First-principles data

When Hhfac adsorbed on Ru(0001) (Hhfac: hexafluoroacetylacetone (enol)) is calculated with rev-vdW-DF2 (remark: this method missed its lab check on binding energies), the harmonic free energy of adsorption at 10 Pa (200 °C) is -0.79 eV, the harmonic free energy of adsorption at 10 Pa (300 °C) is -0.48 eV and the harmonic free energy of adsorption at 10 Pa (400 °C) is -0.17 eV.

When MoO₂Cl on Mo(111) is calculated with rev-vdW-DF2 (remark: this method missed its lab check on binding energies), the harmonic free energy of adsorption at 10 Pa (200 °C) is -5.43 eV, the harmonic free energy of adsorption at 10 Pa (300 °C) is -5.12 eV and the harmonic free energy of adsorption at 10 Pa (400 °C) is -4.81 eV.